Calculated properties

Ba2AgSi in R3m by HSE06 -> K_0 16 GPa
Cl6MgSn in R-3 by HSE06 -> K_0 25 GPa
Pt3Te2 in R32 by PBEsol -> K_0 123 GPa
Ti2GaSb3 in P-4m2 by PBEsol -> K_0 102 GPa
C4LaY in Cmmm by PET-OMat-S (machine-learned potential) -> K_0 101 GPa
GeLa2Ni8Si in Immm by PBEsol -> K_0 151 GPa
GeHf2Mg2O8 in C2 by MACE-MPA-0+D3(BJ) (machine-learned potential) -> K_0 127 GPa
MoNb2Ru in Pmmm by PBEsol -> K_0 244 GPa
CdHg2S4Zn in P3m1 by PET-OMAD-S (machine-learned potential) -> K_0 61 GPa
Ag2Cl3Na in I4/mmm by PET-OMat-S (machine-learned potential) -> K_0 35 GPa
InB4PSb2As2 in P1 by PBEsol -> K_0 104 GPa
PdS3Si in C2/m by rVV10 -> K_0 30 GPa
B2NP in P-4m2 by PBEsol -> K_0 232 GPa
Mo2Ta5 in R-3m by PET-OMat-S (machine-learned potential) -> K_0 205 GPa
Al2GeO6Zr in P-3m1 by PBEsol -> K_0 146 GPa
Sc2SbTe in P-6m2 by PET-MAD-S 1.6 (machine-learned potential) -> K_0 67 GPa
PdPtTi2 in Cmmm by EAM (force field) -> K_0 147 GPa
IrNi2PdSi2 in P4mm by PBEsol -> K_0 239 GPa
CuNb4 in Fmmm by PET-OMAD-S (machine-learned potential) -> K_0 152 GPa
InN4PZn2 in I-4 by PBEsol -> K_0 177 GPa
Ag4CaPd2 in I4/mmm by PET-OMAD-S (machine-learned potential) -> K_0 105 GPa
ordered PtSe0.75S1.25 in Pm by BEEF-vdW (remark: doubtful: it relaxed to a cell whose proportions differ from the given one's by over 8%) -> K_0 26 GPa
LiS2Y in I-42d by PET-OMat-S (machine-learned potential) -> K_0 32 GPa
Ag3Ni2Pd5 in Pm by EAM (force field) -> K_0 157 GPa